1. amorphous InGaZnO4 of low density (5.53 g/cm³), O atom (of a hydroxyl; neighbours Ga at 2.09 Å (which has 5 O), In at 2.32 Å (5 O), In at 2.49 Å (6 O); H at 0.982 Å; 0.98 Å from the defect) at interstitial H (charge -1; as a hydroxyl; nearest metals Ga at 2.6 Å, Ga at 2.7 Å, Zn at 2.8 Å, In at 2.9 Å and In at 3.0 Å): HSE06 on r2SCAN geometries (remark: such values missed their lab check; a learned potential made the glass; metals trap two of the electrons, and in HSE06 such forms are almost never as stable as charge +1; includes a lasting rearrangement of the glass) NQCC C_Q for ¹⁷O -5.34 MHz, quadrupole asymmetry parameter η 0.12